DFT results

LaTiO3 (P3m1)
functional: DFT (PBEsol)
density of electronic states g(E) within roughly 0.2 eV on either side of the Fermi level: 0.512 states/eV per atom
spin polarization around the Fermi energy: 91.15 %
maximum local spin moment: 0.821 μ_B
experiment: LaTiO3 (orthorhombic distorted perovskite, Pnma): ordered moment 0.45 μB (for Ti)

Ga3AlO6 (R3, rhombohedral), +1.6% (0001) biaxial strain, out-of-plane dimension fixed
functional: PET-OMAD-S (machine-learned potential)
strain energy per atom: 8.012 meV atom⁻¹
average in-plane normal stress (+ tensile, − compressive): 8.217 GPa

ZrSi2O6 (C222, orthorhombic), at p = 3 GPa
functional: DFT-LDA
remark: doubtful
directionally averaged hole effective mass (harmonic mean): 1.701 mₑ

MnFeSe2 (P-3m1, trigonal), -1.6% [0001] uniaxial strain
functional: PET-OMat-S (machine-learned potential)
cell volume per atom: 16.1 Å³ per atom

FeCrO3 (R32, rhombohedral)
functional: r2SCAN meta-GGA
maximum local spin moment: 3.994 μ_B

elemental sulfur (S) (P3_221, trigonal)
functional: GW (G0W0@PBE)
calculated band-gap energy: 2.93 eV
experiment: S (Fddd): band gap 2.65 eV (direct)

CdI2-type magnesium diiodide
functional: PBEsol+D3
GH: 12.94 GPa
E_Hill: 32.37 GPa
elastic stiffness coefficient c11: 56.22 GPa
elastic stiffness coefficient c12: 15.78 GPa
elastic stiffness coefficient c13: 8.92 GPa

SnSi7C8 (P3m1, trigonal), -3% [11-20] uniaxial strain
functional: GFN1-xTB (tight binding)
strain energy per atom: 11.81 meV atom⁻¹
uniaxial normal stress (compression negative): -11.04 GPa

MgCdCl4 (P2/m)
functional: PBE+D3(BJ)
remark: doubtful
directionally averaged hole effective mass (harmonic mean): 1.957 mₑ

SnSiGe2 (Pm, monoclinic), -2% [001] uniaxial strain
functional: DFT (PBEsol)
strain energy per atom: 3.777 meV atom⁻¹
uniaxial normal stress (compression negative): -2.334 GPa

Co-monticellite (CaCoSiO4)
functional: PBE+U
magnetic moment per atom: 0.43 μB/atom

Ga2NP (P3m1, trigonal), +2.4% [0001] uniaxial strain
functional: r²SCAN+SOC
density of electronic states g(E) within roughly 0.2 eV on either side of the Fermi level: 0.073 states/eV per atom

novgorodovaite (CaCH2O3Cl), -0.5% equibiaxial strain in (001)
functional: HSE06@PBE
calculated Eg (direct): 5.284 eV

ZnSnO2 (P4mm, tetragonal)
functional: SevenNet-0+D3(BJ) (machine-learned potential)
remark: doubtful: it relaxed to a cell whose proportions differ from the given one's by over 8%
elastic stiffness coefficient c11: 82.07 GPa
elastic stiffness coefficient c12: 61.15 GPa
elastic stiffness coefficient c13: 8.48 GPa
elastic stiffness coefficient c33: 34.24 GPa
elastic stiffness coefficient c44: -3.54 GPa

Al4P3As (Amm2, orthorhombic)
functional: DFT (PBE)
cell volume per atom: 21.5 Å³ per atom

Ti2V2WMo (C2/m, monoclinic)
functional: r2SCAN meta-GGA
density of electronic states g(E) within roughly 0.2 eV on either side of the Fermi level: 1.157 states/eV per atom

LiCaAlAs2 (Pmmm, orthorhombic)
functional: PET-OMat-S (machine-learned potential)
E_form: -0.29 eV atom⁻¹

Sn3C5 (P-43m, cubic)
functional: DFT (PBEsol)
theoretical density: 6.753 g/cc
average nearest-neighbor distance: 1.844 Å
unit-cell parameter a: 4.677 Å
average C-site bond length (4 nearest neighbors): 1.967 Å

RbCaBr2I (Pmma, orthorhombic)
functional: DFT (PBE)
theoretical density: 3.342 g/cc
average nearest-neighbor distance: 3.082 Å
unit-cell parameter a: 8.457 Å
lattice parameter b: 5.705 Å
unit-cell edge length c: 8.492 Å
average Rb-site bond length (11 nearest neighbors): 4.117 Å

YAlN2 (P4/mmm, tetragonal)
functional: PBEsol0
calculated band-gap energy: 2.21 eV

germanium carbide (GeC) (P6_3/mmc, hexagonal), at p = 0.5 GPa
functional: GFN1-xTB (tight binding)
remark: doubtful: it relaxed to a cell whose proportions differ from the given one's by over 8%; without LO-TO splitting
highest-frequency Γ mode without LO–TO splitting: 813 cm^-1

WMoSe2Te2 (P3m1, trigonal), applied [11-20]–[0001] shear of +6.75%
functional: PBE+D3(BJ)
directionally averaged hole effective mass (harmonic mean): 1.027 mₑ
strain energy per atom: 7.631 meV atom⁻¹
shear component of the stress tensor: 1.455 GPa

WMo6 (Fmmm, orthorhombic)
functional: DFT (PBE)
density of electronic states g(E) within roughly 0.2 eV on either side of the Fermi level: 0.559 states/eV per atom

scandium orthoniobate (ScNbO4) (P-4m2, tetragonal)
functional: DFT (PBE)
E_form: -2.99 eV atom⁻¹